We ran r2SCAN with semicore states on an In atom (bonded to 4 O at 2.06 to 2.10 Å) in amorphous In-Ga-Zn-O (In:Ga:Zn = 3:2:1) (quenched sample no. 2, free of defects) (remark: such values missed their lab check, which had only other elements; a learned potential made the glass) and found that its indium-115 quadrupolar coupling C_Q is 273 MHz.

When an In atom (bonded to 5 O; 3.86 Å from the defect) at interstitial H (charge -1; as H on metal; nearest metals Zn at 1.7 Å, In at 1.9 Å, Zn at 2.7 Å, In at 2.9 Å and Ga at 3.3 Å) in amorphous InGaZnO4 is calculated with LAK on r2SCAN geometries (remark: such values missed their lab check, which had only other elements; a learned potential made the glass; usually not the lowest form at this charge; includes a lasting rearrangement of the glass), the indium-115 quadrupolar coupling C_Q is -96 MHz.

We ran LAK on r2SCAN geometries on an In atom (bonded to 6 O at 2.07 to 2.40 Å) in amorphous In-Ga-O with In:Ga = 3:1 (quenched sample no. 3, free of defects) (remark: such values missed their lab check, which had only other elements; a learned potential made the glass) and found that its indium-115 quadrupolar coupling C_Q is 202 MHz.

We ran r²SCAN on an In atom (bonded to 5 O and 1 H; to 5 O without the defect; 2.39 Å from the defect) at interstitial H (charge -1; as H on metal; nearest metals Zn at 1.7 Å, Zn at 1.8 Å, In at 2.4 Å, In at 3.2 Å and Ga at 3.2 Å) in amorphous In-Ga-Zn-O (In:Ga:Zn = 4:2:3) (remark: such values missed their lab check, which had only other elements; a learned potential made the glass; usually not the lowest form at this charge; includes a lasting rearrangement of the glass) and found that its indium-115 quadrupolar coupling C_Q is -116 MHz and its EFG asymmetry parameter η is 0.66.

When an In atom (bonded to 6 O; 2.86 Å from the defect) at interstitial H (charge -1; as a hydroxyl; nearest metals Ga at 2.4 Å, In at 2.6 Å, In at 2.6 Å, In at 2.6 Å and In at 2.9 Å) in amorphous In-Ga-Zn-O (In:Ga:Zn = 2:2:1) is calculated with r²SCAN (remark: such values missed their lab check, which had only other elements; a learned potential made the glass; it may ionize in a larger cell; metals trap two of the electrons, and in HSE06 such forms are almost never as stable as charge +1; the sign means little, as η is near 1), the indium-115 quadrupolar coupling C_Q is -129 MHz and the EFG asymmetry parameter η is 0.92.

We ran r²SCAN on an In atom (bonded to 6 O; to 5 O without the defect; 2.60 Å from the defect) at interstitial H (charge -1; as a hydroxyl; nearest metals In at 2.6 Å, In at 2.6 Å, Ga at 2.7 Å, Zn at 2.8 Å and In at 3.1 Å) in amorphous In-Ga-Zn-O (In:Ga:Zn = 3:1:2) (remark: such values missed their lab check, which had only other elements; a learned potential made the glass; it may ionize in a larger cell; metals trap two of the electrons, and in HSE06 such forms are almost never as stable as charge +1) and found that its indium-115 quadrupolar coupling C_Q is 126 MHz and its EFG asymmetry parameter η is 0.13.

We ran r²SCAN on an In atom (bonded to 5 O; 3.50 Å from the defect) at interstitial H (charge -1; as a hydroxyl; nearest metals Ga at 2.5 Å, In at 2.6 Å, Ga at 2.8 Å, In at 3.2 Å and In at 3.3 Å) in amorphous In-Ga-O with In:Ga = 1:1 (remark: such values missed their lab check, which had only other elements; a learned potential made the glass; metals trap two of the electrons, and in HSE06 such forms are almost never as stable as charge +1) and found that its indium-115 quadrupolar coupling C_Q is -160 MHz and its EFG asymmetry parameter η is 0.84.

When an In atom (bonded to 5 O; 3.15 Å from the defect) at interstitial H (charge -1; as a hydroxyl; nearest metals Ga at 2.3 Å, Ga at 2.6 Å, Ga at 2.7 Å, In at 2.8 Å and Ga at 3.1 Å) in amorphous In-Ga oxide (In:Ga = 1:2) is calculated with LAK on r2SCAN geometries (remark: such values missed their lab check, which had only other elements; a learned potential made the glass; metals trap two of the electrons, and in HSE06 such forms are almost never as stable as charge +1; includes a lasting rearrangement of the glass; the sign means little, as η is near 1), the indium-115 quadrupolar coupling C_Q is -170 MHz.

We ran HSE06 on r2SCAN geometries on an In atom (bonded to 5 O; 3.87 Å from the defect) at an O vacancy (charge 0; the missing O was bonded to 3 In and 1 Zn; nearest metals In at 1.9 Å, In at 2.0 Å, In at 2.4 Å, Zn at 2.7 Å and Ga at 3.6 Å) in amorphous In-Ga-Zn-O (In:Ga:Zn = 4:1:1) (remark: such values missed their lab check, which had only other elements; a learned potential made the glass; it may ionize in a larger cell) and found that its indium-115 quadrupolar coupling C_Q is -134 MHz.

When an In atom (bonded to 5 O; 2.92 Å from the defect) at interstitial H (charge -1; as H on metal; nearest metals In at 1.9 Å, In at 2.1 Å, In at 2.9 Å, In at 3.2 Å and In at 3.7 Å) in amorphous In-Ga-Zn oxide (In:Ga:Zn = 3:1:1) is calculated with LAK on r2SCAN geometries (remark: such values missed their lab check, which had only other elements; a learned potential made the glass; usually not the lowest form at this charge; includes a lasting rearrangement of the glass), the indium-115 quadrupolar coupling C_Q is 157 MHz.

When an In atom (bonded to 6 O at 2.12 to 2.41 Å) in amorphous In-Ga-Zn-O (In:Ga:Zn = 5:1:6) (quenched sample no. 4, free of defects) is calculated with r²SCAN (remark: such values missed their lab check, which had only other elements; a learned potential made the glass), the indium-115 quadrupolar coupling C_Q is -132 MHz and the EFG asymmetry parameter η is 0.58.

When an In atom (bonded to 5 O at 2.02 to 2.60 Å) in amorphous form of In₂O₃ (quenched sample no. 1, free of defects) is calculated with HSE06 on r2SCAN geometries (remark: such values missed their lab check, which had only other elements; a learned potential made the glass; the sign means little, as η is near 1), the indium-115 quadrupolar coupling C_Q is -334 MHz.